Computed values

Q: What does HSE06-D3(BJ)//r2SCAN+rVV10 give for the reaction Mg* + 2 F* + 2 Al(CH3)3(g) → Mg vacancy + Mg(CH3)2(g) + 2 AlF(CH3)2(g) at a top Mg atom (originally bonded to 5 F) on (110) facet of MgF2 (1.58 nm² cell) (remark: r2SCAN+rVV10 missed its lab check on which materials etch)?
A: The net reaction energy per atom removed is 5.89 eV.

Task: estimate the RPBE//r2SCAN+rVV10 result for the etch reaction GaF3(s) + HNMe2(g) → GaF2(NMe2)(g) + HF(g) of GaF3 bulk phase in R-3c (remark: only r2SCAN+rVV10 has a lab check's verdict).
Answer: net reaction energy per atom removed 1.46 eV